First-principles data

When potassium diffusion via vacancies in C1 W1 [P6̄m2] (substituting for W, as a complex with a vacant W site) is calculated with r²SCAN, the Bader charge of K (at the transition state) is 0.56 e, the magnetic moment of K (at the transition state) is 0 μB, the relaxation volume (at the transition state) is 9.0 Å³, the shortest K-C distance (at the transition state) is 2.39 Å and the shortest K-W distance (at the transition state) is 2.75 Å.